* K3Gd3O5NH (C2/m): HSE06 (remark: the magnetic order is undecided) largest atomic moment 6.91 μB, magnetisation 0.00 T, lead of parallel spins over the best other order -2 meV per magnetic atom
* HfOSe (P2$_{1}$3): r2SCAN density 9.28 g/cm³, energy above competing phases 65 meV/atom, cohesive energy 6.52 eV/atom